First-principles data

At the transition-state theory on r²SCAN+rVV10 level, Ag/Ta(110) (single adatom, 3% biaxial compression) (remark: not checked against measurements) shows a rate per path of hopping in the easiest direction (25 °C) of 3e+07 s⁻¹, a rate per path of hopping in the easiest direction (100 °C) of 2.5e+08 s⁻¹, a rate per path of hopping in the easiest direction (250 °C) of 2.7e+09 s⁻¹ and a rate per path of hopping in the easiest direction (400 °C) of 1e+10 s⁻¹.
At the LAK on r²SCAN geometries level, a Ga atom (bonded to 4 O; 3.90 Å from the defect) at an O vacancy (charge +2; the missing O was bonded to 1 In and 2 Ga; nearest metals Ga at 2.0 Å, In at 2.1 Å, In at 2.8 Å, Ga at 3.0 Å and Ga at 3.1 Å) in melt-quenched amorphous InGaZnO₄ (quench rate 270 K/ps) (remark: such values missed their lab check; a learned potential made the glass) shows a quadrupole coupling C_Q of ⁷¹Ga of 9.2 MHz.